* MgLuNO (P4/mmm): LDA mean electron effective mass 0.14 electron masses
* W$_{3}$Ti$_{2}$V (P4/mmm): r2SCAN lowest optical phonon at the zone centre (negative if imaginary) 43.24 cm⁻¹
* InAg$_{4}$La (F$\bar{4}$3m): r2SCAN volume 21.1 Å³ per atom
* IO$_{2}$F (Cc): SevenNet-0+D3(BJ) (machine-learned potential) formation energy -0.85 eV per atom